## monoclinic SnHfS₂Se₂ [Pm, No. 6], +2% uniaxial strain along [001], other dimensions held
optB88-vdW results
calculated band-gap energy: 0.00 eV

## tetragonal CdSnO₂ [P4mm, No. 99]
LDA results
average volume per atom: 16.2 Å³/atom